hexagonal Ti2TaZn6(10-10) surface (P6/mmm), 6.3 Å thick film | r2SCAN | DOS within ~0.2 eV of E_F: 1.058 states/eV per atom
tetragonal TaPdZn2 (P4/mmm) | optB86b-vdW | DOS within ~0.2 eV of E_F: 0.425 states/eV per atom | mean magnitude of the group velocity on the Fermi surface: 5.507 10⁵ m/s
W3Mo2Ni (Amm2), (110) surface, 7.8 Å film | PBEsol | DOS within ~0.2 eV of E_F: 0.975 states/eV per atom
CaRuP, (100)-cut slab, thickness t ≈ 12 Å (ordered-cell indices), Mg substitution at the outermost Ca sites | HSE12 | DOS within ~0.2 eV of E_F: 0.421 states/eV per atom
Hf5AlPb2, (101)-cut slab, approximately 7 Å thick, with Sn on the outermost Pb sites | HSE06 | DOS within ~0.2 eV of E_F: 0.488 states/eV per atom
Sc3Pt2 (P-3m1), (10-10) surface, 7.9 Å film | LDA | DOS within ~0.2 eV of E_F: 0.853 states/eV per atom
tetragonal YCuP(110) surface (I41md), 6.9 Å thick film | HSE06 | DOS within ~0.2 eV of E_F: 0.333 states/eV per atom
TaSiC2 (Cm) | SOGGA | DOS within ~0.2 eV of E_F: 0.323 states/eV per atom
Co3CuAl2 (P3m1), (11-20) surface, 7.8 Å film | PBEsol | DOS within ~0.2 eV of E_F: 0.920 states/eV per atom | spin polarization near the Fermi level: -46.22 % | largest local spin magnetic moment μ_spin: 1.497 μ_B
rhombohedral Zr3C(11-20) surface (R-3m), 8.1 Å thick film | PBEsol | DOS within ~0.2 eV of E_F: 1.033 states/eV per atom
monoclinic VWGe4(110) surface (C2/m), 12.2 Å thick film | r2SCAN | DOS within ~0.2 eV of E_F: 0.524 states/eV per atom
orthorhombic Ta3WRu2(001) surface (Imma), 20.1 Å thick film | r2SCAN | DOS within ~0.2 eV of E_F: 0.592 states/eV per atom
NiCu (C2/m) | r2SCAN | DOS within ~0.2 eV of E_F: 0.842 states/eV per atom | mean magnitude of the group velocity on the Fermi surface: 2.890 10⁵ m/s | spin polarization near the Fermi level: -56.96 % | largest local spin magnetic moment μ_spin: 0.404 μ_B
monoclinic Cu3Al5(100) surface (C2/m), 9.2 Å thick film | MS-PBEl (remark: doubtful) | DOS within ~0.2 eV of E_F: 0.256 states/eV per atom
LaPdGe2, (001)-cut slab, approximately 9 Å thick, with Y on the outermost La sites | r2SCAN-L | DOS within ~0.2 eV of E_F: 0.491 states/eV per atom
Pd2PtSn2 (Cmc21), (100) surface, 8.6 Å film | HISS | DOS within ~0.2 eV of E_F: 0.368 states/eV per atom
monoclinic La2Ni(110) surface (C2/m), 10.5 Å thick film | r2SCAN | DOS within ~0.2 eV of E_F: 1.031 states/eV per atom
MgPd2As, (001)-cut slab, thickness t ≈ 8 Å (ordered-cell indices), Zn substitution at the outermost Mg sites | HSE06 | DOS within ~0.2 eV of E_F: 0.360 states/eV per atom
orthorhombic Hf2NiC(110) surface (Cmcm), 13.1 Å thick film | HSE06 | DOS within ~0.2 eV of E_F: 0.397 states/eV per atom
rhombohedral WPd4(10-11) surface (R-3m), 9.5 Å thick film | HSE06 | DOS within ~0.2 eV of E_F: 0.836 states/eV per atom
Ti2NbAl3 (P-3m1), (11-20) surface, 4.5 Å film | BEEF-vdW | DOS within ~0.2 eV of E_F: 1.083 states/eV per atom
Nb5Pd4As4, (110)-cut slab, approximately 7 Å thick, with Au on the outermost Pd sites | PBEsol | DOS within ~0.2 eV of E_F: 0.659 states/eV per atom
cubic ErCu2In(110) surface (Fm-3m), 6.9 Å thick film | PBEsol | DOS within ~0.2 eV of E_F: 2.233 states/eV per atom | spin polarization near the Fermi level: -76.93 % | largest local spin magnetic moment μ_spin: 2.538 μ_B
Cr2Pd2C, (10-11) film, about 7 Å thick (on the ordered crystal's own axes), with Ti for the outermost Cr | HSEsol | DOS within ~0.2 eV of E_F: 0.531 states/eV per atom